## the gas-phase reaction ZnMe(NMe2) → ZnMe + NMe2
ωB97M-V//PBE0-D3(BJ) results
remark: not checked against measurements
enthalpy of bond dissociation at 298 K: 288.1 kJ/mol
reaction Gibbs free energy at 298 K and 1 bar: 240 kJ/mol
reaction Gibbs free energy at 500 K and 1 bar: 206 kJ/mol
reaction Gibbs free energy at 700 K and 1 bar: 172 kJ/mol

## gas-phase reaction Zr(MeCp)Et3 → Zr(MeCp)Et2 + Et
PBE0-D3(BJ) results
remark: not checked against measurements
enthalpy of bond dissociation at 298 K: 248.6 kJ/mol
entropy of reaction, ΔS_rxn (T = 298 K, P = 1 bar): 183 J/(mol K)

## gas-phase reaction SnH3(vinyl) → SnH3 + vinyl
PBE0-D3(BJ) results
remark: not checked against measurements
enthalpy of bond dissociation at 298 K: 305.8 kJ/mol
entropy of reaction, ΔS_rxn (T = 298 K, P = 1 bar): 161 J/(mol K)

## the gas-phase reaction Mo(CO)5(CNMe) → Mo(CO)5 + CNMe, CNMe: methyl isocyanide
CCSD(T)//PBE0-D3(BJ) results
enthalpy of bond dissociation at 298 K: 180.9 kJ/mol

## the gas-phase reaction AlCl2(NEt2) → AlCl2 + NEt2
PBE0-D3(BJ) results
remark: not checked against measurements
enthalpy of bond dissociation at 298 K: 363.0 kJ/mol
entropy of reaction, ΔS_rxn (T = 298 K, P = 1 bar): 189 J/(mol K)

## gas-phase reaction ScCl2(OEt) → ScCl2 + OEt
CCSD(T)//PBE0-D3(BJ) results
remark: not checked against measurements
enthalpy of bond dissociation at 298 K: 506.2 kJ/mol

## the gas-phase reaction CoCp(vtms)(CO) → CoCp(CO) + SiMe3(vinyl), vtms: vinyltrimethylsilane
ωB97M-V//PBE0-D3(BJ) results
remark: this method missed its lab check; unsure, as CCSD(T) disagrees
enthalpy of bond dissociation at 298 K: 88.4 kJ/mol
reaction Gibbs free energy at 298 K and 1 bar: 25 kJ/mol
reaction Gibbs free energy at 500 K and 1 bar: -19 kJ/mol
reaction Gibbs free energy at 700 K and 1 bar: -63 kJ/mol

## the gas-phase reaction AlBr3(OMe2) → AlBr3 + Me2O
CCSD(T)//PBE0-D3(BJ) results
enthalpy of bond dissociation at 298 K: 134.5 kJ/mol

## gas-phase reaction IrCp(chd) → IrCp + chd, chd: 1,3-cyclohexadiene
CCSD(T)//PBE0-D3(BJ) results
remark: not checked against measurements
enthalpy of bond dissociation at 298 K: 472.4 kJ/mol

## gas-phase reaction Rh(EtCp)(C2H4)2 → Rh(EtCp)(C2H4) + C2H4
ωB97M-V//PBE0-D3(BJ) results
remark: not checked against measurements
enthalpy of bond dissociation at 298 K: 157.3 kJ/mol
reaction Gibbs free energy at 298 K and 1 bar: 106 kJ/mol
reaction Gibbs free energy at 500 K and 1 bar: 71 kJ/mol
reaction Gibbs free energy at 700 K and 1 bar: 37 kJ/mol

## the gas-phase reaction NiCl2(NHMe2) → NiCl2 + HNMe2
r²SCAN-D4//PBE0-D3(BJ) results
remark: this method missed its lab check
enthalpy of bond dissociation at 298 K: 138.5 kJ/mol

## gas-phase reaction CrBr → Cr + Br
PBE0-D3(BJ) results
enthalpy of bond dissociation at 298 K: 312.5 kJ/mol
entropy of reaction, ΔS_rxn (T = 298 K, P = 1 bar): 87 J/(mol K)

## gas-phase reaction BiMe2(iPr) → BiMe2 + iPr
CCSD(T)//PBE0-D3(BJ) results
remark: not checked against measurements
enthalpy of bond dissociation at 298 K: 197.2 kJ/mol

## gas-phase reaction MoMe6 → MoMe5 + Me
PBE0-D3(BJ) results
enthalpy of bond dissociation at 298 K: 92.6 kJ/mol
entropy of reaction, ΔS_rxn (T = 298 K, P = 1 bar): 196 J/(mol K)

## gas-phase reaction HfF4(NH2Me) → HfF4 + MeNH2
ωB97M-V//PBE0-D3(BJ) results
remark: not checked against measurements
enthalpy of bond dissociation at 298 K: 111.1 kJ/mol
reaction Gibbs free energy at 298 K and 1 bar: 68 kJ/mol
reaction Gibbs free energy at 500 K and 1 bar: 38 kJ/mol
reaction Gibbs free energy at 700 K and 1 bar: 8 kJ/mol

## gas-phase reaction In(NMe2)2(OH) → In(NMe2)(OH) + NMe2
CCSD(T)//PBE0-D3(BJ) results
remark: not checked against measurements; the program warned about an electronic state
enthalpy of bond dissociation at 298 K: 232.4 kJ/mol

## gas-phase reaction Ti(NMe2)2 → Ti(NMe2) + NMe2
PBE0-D3(BJ) results
remark: not checked against measurements
enthalpy of bond dissociation at 298 K: 333.1 kJ/mol
entropy of reaction, ΔS_rxn (T = 298 K, P = 1 bar): 174 J/(mol K)

## gas-phase reaction Sn(CH2SiMe3)Cl3 → SnCl3 + CH2SiMe3
r²SCAN-D4//PBE0-D3(BJ) results
enthalpy of bond dissociation at 298 K: 264.0 kJ/mol

## gas-phase reaction Ru(CO)4(PMe3) → Ru(CO)3(PMe3) + CO
r²SCAN-D4//PBE0-D3(BJ) results
remark: this method missed its lab check
enthalpy of bond dissociation at 298 K: 162.8 kJ/mol

## gas-phase reaction CrO2(OiPr)2 → CrO2(OiPr) + OiPr
PBE0-D3(BJ) results
remark: not checked against measurements
enthalpy of bond dissociation at 298 K: 289.1 kJ/mol
entropy of reaction, ΔS_rxn (T = 298 K, P = 1 bar): 216 J/(mol K)

## gas-phase reaction ZrBr(NMe2)3 → Zr(NMe2)3 + Br
PBE0-D3(BJ) results
remark: not checked against measurements
enthalpy of bond dissociation at 298 K: 457.5 kJ/mol
entropy of reaction, ΔS_rxn (T = 298 K, P = 1 bar): 137 J/(mol K)

## the gas-phase reaction WO2I2 → WO2I + I
ωB97M-V//PBE0-D3(BJ) results
enthalpy of bond dissociation at 298 K: 289.0 kJ/mol
reaction Gibbs free energy at 298 K and 1 bar: 245 kJ/mol
reaction Gibbs free energy at 500 K and 1 bar: 215 kJ/mol
reaction Gibbs free energy at 700 K and 1 bar: 185 kJ/mol

## gas-phase reaction SeMe(iBu) → SeMe + iBu
CCSD(T)//PBE0-D3(BJ) results
enthalpy of bond dissociation at 298 K: 262.4 kJ/mol

## gas-phase reaction InH2Cl → InH2 + Cl
ωB97M(2)//PBE0-D3(BJ) results
remark: not checked against measurements
enthalpy of bond dissociation at 298 K: 411.6 kJ/mol